Computed values

2H polytype of MoTe2 (P63/mmc) with tantalum replacing 12.5% of the molybdenum (1.6×10²¹ dopant atoms per cm³), ordered uncharged dopants in a bulk layered crystal, r2SCAN+rVV10-optimized lattice of the undoped material, spin-orbit effects ignored by TASK on r2SCAN+rVV10 geometries (remark: not checked against measurements) => Ta-projected weight of the conduction-band edge 1.7 %, CBM exchange splitting ΔEex (minority − majority) 0.021 eV